Compound	Space group	Method	Cell volume per atom [Å³/atom]
HgPb3S4	P4/mmm, tetragonal	PET-MAD-S 1.6 (machine-learned potential)	25.5